Computed values

Calculations on LuMgPd2 [P4/mmm, tetragonal] with DFT-PBEsol yield a net spin moment of 0.0 μ_B/atom.